Simulation summary

* CsVCl6 [R-3m, no. 166]: DFT (PBEsol) effective mass of electrons 0.98 m_e
* Rb2GeClBr5 [I4mm, no. 107], biaxial ε∥ = +0.8%, (001) plane: r2SCAN meta-GGA effective mass of electrons 0.40 m_e
* GdSH [P-6m2, no. 187]: PBEsol+SOC effective mass of electrons 0.73 m_e
* Be2Mg3Se2Te3 [R3m, no. 160]: DFT (PBEsol) effective mass of electrons 0.22 m_e
* C28H10F8Te4 [P21/c, no. 14]: r²SCAN+D3(BJ)+SOC effective mass of electrons 3.03 m_e
* MnGaSi [Pnma, no. 62]: r²SCAN+rVV10 (remark: doubtful) effective mass of electrons 0.93 m_e
* InAlO3 [R3c, no. 161], biaxial ε∥ = -0.5%, (0001) plane: SCAN effective mass of electrons 0.32 m_e
* elpasolite Cs2LiLaI6: DFT (PBEsol) effective mass of electrons 1.30 m_e
* Ca2Sn4Se3S3 [P2/m, no. 10]: HSE06 hybrid DFT effective mass of electrons 0.21 m_e
* Ga3Al2P4As [R3m], +1.5% biaxial strain in the (0001) plane: TPSS (remark: doubtful) effective mass of electrons 0.18 m_e
* CaRuO4 [I41/amd, no. 141], biaxial ε∥ = -1%, (001) plane: r2SCAN meta-GGA (remark: doubtful) effective mass of electrons 5.72 m_e
* YAlN2 [C2/m, no. 12], at the lattice parameters of YScN2: r2SCAN meta-GGA effective mass of electrons 0.45 m_e
* MgPb2SnTe4 [P2/m]: HSE06 hybrid DFT (remark: doubtful) effective mass of electrons 0.22 m_e
* SrCdW2O8 [I-4, no. 82]: DFT (PBEsol) effective mass of electrons 0.87 m_e
* Ga3AlSe2S2 [P3m1], +2.4% uniaxial strain along [1-100]: r²SCAN+D3(BJ) effective mass of electrons 0.48 m_e
* CaK2I4 [C2/m, no. 12], at the lattice parameters of CaTl2I4: EV93 (remark: doubtful) effective mass of electrons 0.84 m_e